Simulation summary

Formula, Space group, Case, Theory, Remark, Result
RuSi, "Pm-3m, no. 221", "randomly located silicon vacancy defects (V_Si), 2.8 per 100 lattice sites, or 6% of the Si sites", DFT-PBEsol, -, shortest distance from Si to the nearest Si 2.82 Å; shortest distance from Si to the nearest Ru 2.39 Å; shortest distance from Ru to the nearest Ru 2.84 Å
PtSi, "Pnma, no. 62", "randomly located silicon vacancy defects (V_Si), 12.0 per 100 lattice sites, or 24% of the Si sites", DFT-PBEsol, "the perfect host distorts too; a cell changed shape, which a film might not allow", shortest distance from Si to the nearest Si 2.59 Å; shortest distance from Si to the nearest Pt 2.30 Å; shortest distance from Pt to the nearest Pt 2.59 Å
Al, "Fm-3m, no. 225", "random distribution of Si on the Al sublattice, 2.9 per 100 lattice sites", DFT-PBEsol, -, shortest distance from Si to the nearest Si 2.93 Å; shortest distance from Si to the nearest Al 2.74 Å; shortest distance from Al to the nearest Al 2.75 Å
Mo5Si3, "I4/mcm, no. 140", "random distribution of Si on the Mo sublattice, 6.2 per 100 lattice sites, or 10% of the Mo sites", DFT-PBEsol, -, shortest distance from Si to the nearest Si 2.38 Å; shortest distance from Si to the nearest Mo 2.37 Å; shortest distance from Mo to the nearest Mo 2.39 Å
Ru, "P63/mmc, no. 194", "random distribution of Si on the Ru sublattice, 12.0 per 100 lattice sites", DFT-PBEsol, -, shortest distance from Si to the nearest Si 2.67 Å; shortest distance from Si to the nearest Ru 2.36 Å; shortest distance from Ru to the nearest Ru 2.54 Å
Ni2Si, "Pnma, no. 62", "random distribution of Si on the Ni sublattice, 6.2 per 100 lattice sites, or 9% of the Ni sites", DFT-PBEsol, -, shortest distance from Si to the nearest Si 2.37 Å; shortest distance from Si to the nearest Ni 2.20 Å; shortest distance from Ni to the nearest Ni 2.38 Å